Calculated properties

* atomic iodine adsorbed as a layer on Co(0001), 0.85 nm² surface supercell: r²SCAN+rVV10//rev-vdW-DF2 (remark: not checked against measurements; its magnetic state may differ from rev-vdW-DF2's) E_form per adsorbate (mean, 8.2 nm⁻², I2(g) reference) -1.77 eV
* amorphous In-Ga-Zn oxide (In:Ga:Zn = 1:1:4), Zn atom (bonded to 4 O; 3.26 Å from the defect) at interstitial H (charge -1; as H on metal; nearest metals Zn at 1.7 Å, Zn at 1.8 Å, Zn at 2.2 Å, Zn at 2.7 Å and Zn at 2.9 Å): r2SCAN meta-GGA (remark: such values missed their lab check; a learned potential made the glass; usually not the lowest form at this charge) QCC C_Q for Zn-67 -15.3 MHz, quadrupolar asymmetry 0.59